Formula	System	Functional	Remark	Segregation energy vs. lowest-energy bulk site in Ru (E_seg < 0: bound) [eV]
interstitially dissolved oxygen at the asymmetric 64° boundary between (8 -9 1 12) and (3 2 -5 -18) facing planes in hcp ruthenium	site ranked 30 of 159 from the most stable by a learned potential, 0.8 solute atoms per nm²	r2SCAN	not checked against measurements	-1.85